Task: estimate the r2SCAN+rVV10 result for AgAuAl2Te4 in I-42m.
Answer: NN Al–Te separation 2.65 Å, NN Au–Te separation 2.72 Å and NN Ag–Te separation 2.75 Å

Q: What does r2SCAN meta-GGA give for K2TiSi6O15 in P2_1, #4?
A: The NN Si–O separation is 1.58 Å, the NN Ti–O separation is 1.91 Å and the NN K–O separation is 2.66 Å.